Computed values

## TiN(111), with a full layer of O in the places of the next N, and H on one O in three versus methylated amorphous SiO2 (a model of SiOCH), with 2.8 Si-CH3 and 1.4 OH per nm², initial uptake of bis(ethylcyclopentadienyl)ruthenium with no inhibitor, precursor partial pressure 10 Pa
transition-state theory on optB88-vdW//r2SCAN+rVV10 (no better than guessing on published processes) results
remark: r2SCAN+rVV10 missed its lab check on sticking probabilities; first steps on ideal surfaces, not a film's selectivity; one patch of a glass that a learned potential made; the limits are for a further step that takes 1 s or no time; the slab may have a lower form; this approach missed its lab check on selectivity; uptake on SiOCH may be too high; uptake on oxidised TiN is rough
lower limit of log10 of the uptake rate on oxidized TiN over that on SiOCH at 150 °C: 2.2
upper bound of the log10 uptake-rate ratio of oxidised TiN to SiOCH at 150 °C: 18.1